Calculated properties

gaseous ZrI⁺, triplet, cation of: zirconium monoiodide by ωB97M-V//ωB97X-D3(BJ) (remark: the singlet is spin-contaminated, so the true gap is probably about twice this) -> singlet–triplet electronic energy gap (E_S − E_T) 0.16 eV
polar orthorhombic (Pca21) ZrO2 with uncompensated vacancies on 3.12% of the O sites, stress-free, Zr32O62 cell, uniform polarization reversal with the polar and spacer layers swapping roles by DFT (r2SCAN) (remark: not checked against measurements; an electronic state is unsure) -> energy of the switched state referenced to the as-built state, dopants staying on the same sites 13.9 meV per formula unit, P_s along c (ΔP/2) 52.8 μC cm⁻²
heavily cadmium-doped ZnO (P63mc, 6.25% of the zinc replaced, 2.6×10²¹ dopant atoms/cm³), periodic dopants in charge state q = 0, undoped lattice parameters from r2SCAN by DFT (r2SCAN) (remark: not checked against measurements) -> mean lattice strain Δa/a on cell relaxation 0.675 %, stress-free strain along c 0.715 %, in-plane lattice strain (⊥ c) on relaxing the cell 0.654 %, solute lattice expansion coefficient (linear strain per solute number density) 2.55 Å³, calculated bandgap shift caused solely by the dopants' lattice strain -0.031 eV
gas-phase dissociation AlMe2(OPh) → AlMe2 + OPh by B2GP-PLYP-D3(BJ)//ωB97X-D3(BJ) (remark: not checked against measurements; spin-contaminated) -> bond cleavage energy at 0 K 4.56 eV
Pca21-phase Hf₀.₅Zr₀.₅O₂ with lanthanum on 6.25% of its cation sites, 1.56% of its O sites vacant to compensate and a further 1.56% vacant without compensation, 0 GPa, Hf₁₅Zr₁₅La₂O₆₂ quasirandom supercell, single configuration, single domain, 1-axis on the long axis, 3-axis on the polarization vector as defined from cubic fluorite by DFT (r2SCAN) (remark: not checked against measurements) -> piezoelectric coefficient d33 -2.3 pm/V, piezoelectric coefficient d31 -3.6 pm/V, piezoelectric coefficient d32 -2.9 pm/V, piezoelectric coefficient d15 -4.4 pm/V, piezoelectric coefficient d24 6.7 pm/V, d33,f with in-plane substrate clamping, along c -4.29 pm/V
gaseous Ru(PhEt)(C4H6), name: (butadiene)(ethylbenzene)ruthenium by ωB97M-V//ωB97X-D3(BJ) -> Ru 4d character of the orbital vacated on vertical ionization 52 %, C 2p character of the orbital vacated on vertical ionization 41 %, H 1s character of the orbital vacated on vertical ionization 4 %, r_rms (ionized orbital, vertical ionization) 1.8 Å
OH-terminated amorphous SiO₂ (4.1 OH nm⁻²), MoO2Cl2 adsorbed on a full inhibitor layer of butanoic acid (bound by nPrCOOH + OH* → C4H7O2* + H2O; 3.4 per nm²), less one molecule per cell,, A = 1.45 nm² per cell by transition-state theory on rev-vdW-DF2//r2SCAN+rVV10 (remark: not checked against measurements; one patch of a glass that a learned potential made; the slab has a lower form; with estimated vibrations) -> log10 k_des (k_des in s⁻¹) for desorption of the intact molecule at 250 °C 11.9
amorphous multicomponent oxide with In, Ga and Zn cations in a mole ratio of 4:2:3, O atom (bonded to 4 In; 3.83 Å from the defect) at an O vacancy holding two H (charge 0; as two H on metals; the missing O was bonded to 3 In and 1 Zn; nearest metals Zn at 2.1 Å, In at 2.2 Å, In at 2.3 Å, In at 2.5 Å and Zn at 3.1 Å) by LAK on r2SCAN geometries (remark: such values missed their lab check; a learned potential made the glass) -> electric quadrupole coupling constant C_Q of the O-17 nucleus -3.12 MHz
trivalent Si center back-bonded to two Si atoms and one O atom near the interface of Si(001)/SiO₂/HfO₂, 0.5 Å deep in Si, interface 4, bottom Si(001)/SiO₂ interface by HISS (remark: one site in one model; the same calculation in HSE06 failed its lab check) -> E_t − E_v (+1/0), Si 0.35 eV
wurtzite GaN with Zn on 4.17% of the cation sites and O on 4.17% of the anion sites, stress-free, one quasi-random Ga46Zn2N46O2 cell, single domain by hybrid DFT (HSE06) (remark: not checked against measurements) -> stiffness tensor element c11 356 GPa, stiffness tensor element c12 132 GPa, stiffness tensor element c13 97 GPa, stiffness tensor element c33 390 GPa, stiffness tensor element c44 97 GPa
TiSi₂ (Cmcm, no. 63), F bound to the Ti vacancy, F coordinated to 1 Si, host Si in off-lattice positions by DFT (r2SCAN) (remark: rough, from a coarse k-mesh) -> Ω_rel 1.1 Å³
Si at the Σ3 symmetric tilt boundary with (112) boundary plane and [11̄0] tilt axis in fcc Al, one solute per 0.78 nm² of boundary area by DFT (PBEsol) (remark: only its sign in r2SCAN was checked against measurements) -> Rice-Wang change in work of separation per solute atom, solute left in its as-cleaved position (negative if embrittling) 0.09 eV
amorphous InGaZnO4 of low density (4.75 g/cm³), In atom (bonded to 5 O at 2.08 to 2.27 Å), defect-free, quenched sample 3 by LAK on r2SCAN geometries (remark: such values missed their lab check, which had only other elements; a learned potential made the glass) -> ¹¹⁵In nuclear quadrupole coupling constant (C_Q) -48 MHz
t-phase ZrO₂ (P42/nmc) with 6.25% Pb (cation-site basis) and 3.12% compensating O vacancies (O-site basis), fully relaxed, single Zr₃₀Pb₂O₆₂ SQS by r2SCAN+rVV10 -> average Born effective charge of Pb 3.37 e, average Born effective charge of Zr 5.45 e, average Born effective charge of O -2.75 e
V_O in amorphous In-Zn-O (In:Zn = 1:1 at. ratio), S5 (162-atom structural model) by hybrid DFT (HSE06) (remark: a learned potential made the glass; not checked against measurements; the RPA puts such levels lower in energy; corrected for the glass's own relaxation) -> E_CBM − ε(+2/0), each charge state in its own ground-state site -0.47 eV
reaction Mo((CH3)3CN)2(N(CH3)2)2* → Mo((CH3)3CN)2(N(CH3)2)* + N(CH3)2* on Mo/N-terminated β-Mo2N(001) by harmonic transition-state theory on RPBE//rev-vdW-DF2 (remark: the program warned about an electronic state) -> log10 k_fwd (s⁻¹) at 200 °C 8.1, log10 k_fwd (s⁻¹) at 300 °C 9.0, log10 k_fwd (s⁻¹) at 400 °C 9.7, log10(k_rev/s⁻¹) at 300 °C, per site at unit coverages 2.1, log10 of the fraction of gas-phase collisions with the surface that lead to reaction at 300 °C -8.4
the transition state for diffusion of H into the Al/Ni-terminated NiAl(110) surface, 1.4 H atoms/nm², between its most stable site on the surface and that up to 2.15 Å deep by rev-vdW-DF2 -> lower of the two H vibrational frequencies perpendicular to the path (host atoms fixed) 1174 1/cm, H vibrational frequency (higher of two transverse modes, frozen lattice) 1340 1/cm
TiN (Fm3̄m, no. 225), Na diffusion by exchange with a vacancy, replacing titanium, with a titanium-site vacancy as its partner by PBEsol on r2SCAN geometries (remark: the same calculation in r2SCAN missed its lab check) -> diffusion activation energy at constant vacancy concentration 3.95 eV
aqueous-phase scission of the Si-C linkage by HF in the Si(OSiH₃)₃-CH₃ cluster representing a low-κ SiCOH dielectric, 1 M etchant, +3 explicit H2O, direct reaction, no adduct formed by ωB97M-V/SMD//B3LYP-D4 (remark: this method missed its lab check) -> gas-phase electronic contribution to ΔG‡ at 25 °C 134.7 kJ/mol, implicit solvation contribution to the free energy barrier at 25 °C -20.7 kJ/mol, zero-point energy contribution to the Gibbs free energy of activation at 25 °C 2.0 kJ/mol, finite-temperature enthalpy correction to the Gibbs free energy barrier (without ZPVE) at 25 °C -3.0 kJ/mol, −TΔS‡ at 25 °C 61.8 kJ/mol
a-SiBCN (8 at.% H, Si₂₈B₂₄N₅₄C₈H₁₀ supercell), one triplet O2 molecule, at the bottleneck of one simulation cell, in a ring of 5 Si, 4 B, 1 C and 8 N atoms, centered 1.67 Å from the nearest atom of the unperturbed glass, shortest contact O–H 1.85 Å by transition-state theory on r2SCAN+rVV10 (remark: not checked against measurements; the glass is a bond-switching model; the search can miss sites where the gas takes an electron or reacts; for the intact gas, which may also react with the glass; another electronic state may be lower; uncertain by an order of magnitude or more; a real film may be far more permeable) -> log10 permeability coefficient (mol m⁻¹ s⁻¹ Pa⁻¹) for that cell at 200 °C, dilute gas -18.5, log10 permeability coefficient (mol m⁻¹ s⁻¹ Pa⁻¹) for that cell at 400 °C, dilute gas -17.3
zinc-blende GaAs, complex of H in an interstitial position and a Ga vacancy, charge 0, spin 1, about Cs symmetry, nucleus: As with 4 Ga at 2.45 to 2.47 Å, 4.06 Å from the atom with the most spin, mean of 2 alike by hybrid DFT (HSE06) (remark: the ground state is unsure; the isotropic part lacks core polarization; in a test radical the isotropic part was over 25% off the all-electron value) -> Fermi contact hyperfine constant of ⁷⁵As 8.00 MHz, b(⁷⁵As) (anisotropic hf term, A∥ = a + 2b) 9.45 MHz
Rh(CH₂CHCH₂)₃ + AlH₃ → RhH(CH₂CHCH₂)₂ + AlH₂(CH₂CHCH₂) TS (ligand exchange, gas phase), step 1 of the 2-step path with 2S+1 = 1 by ωB97X-D3(BJ) -> Al–C distance (bond formed in the reaction) 2.11 Å, Mayer bond order of the Al–C bond formed in the reaction 0.69
(001)-oriented polar orthorhombic Hf₀.₅Zr₀.₅O₂ (space group Pca2_1) between short-circuited (110)-oriented tungsten electrodes, 8 cation planes thick, ordered alloy, bcc W strained to fit the film, abrupt single-domain model, polarization counted from cubic fluorite, with W in place of all the outermost cations and 1 O added for each outermost cation at its top interface, polarized toward the top interface by LDA on r2SCAN+rVV10 geometries (remark: not checked against measurements) -> change in electron barrier height at the top interface relative to the stoichiometric interface -0.44 eV
B-Ta₂O₅ (C2/c, no. 15), substitutional Bi impurity at the Ta site by hybrid DFT (HSE06) (remark: the carriers may be the host's own; a charge may not be stable) -> upper limit of the stable charge-state range 2 e